Calculated properties

compound & symmetry & system & theory & remark & result \\
\hline
InGaZnO4 & P2/m & W on In's site next to a vacancy of Ga, with its cations ordered, on the In site with 6 O neighbours at a mean 2.19 Å, net spin 1 μB at charge +1 and 0 μB at charge 0, in a metastable form at charge +1 & HISS & the same atoms are lower as another defect; such values missed their lab check & relaxation energy (charge +1, from the geometry of charge 0) 1.15 eV; Huang Rhys factor (charge +1, from the geometry of charge 0) 51; effective phonon energy (charge +1, along the +1/0 configuration coordinate) 19 meV; relaxation energy (charge 0, from the geometry of charge +1) 1.43 eV; Huang Rhys factor (charge 0, from the geometry of charge +1) 53; effective phonon energy (charge 0, along the +1/0 configuration coordinate) 24 meV \\
diamond cubic Si & Fd-3m & Zn on Si's site next to interstitial Cr, net spin 4 μB at charge 0 and 5 μB at charge -1 & HSE06 & such values missed their lab check & relaxation energy (charge 0, from the geometry of charge -1) 0.09 eV; Huang Rhys factor (charge 0, from the geometry of charge -1) 4.4; effective phonon energy (charge 0, along the 0/-1 configuration coordinate) 20 meV; relaxation energy (charge -1, from the geometry of charge 0) 0.09 eV; Huang Rhys factor (charge -1, from the geometry of charge 0) 4.4; effective phonon energy (charge -1, along the 0/-1 configuration coordinate) 20 meV \\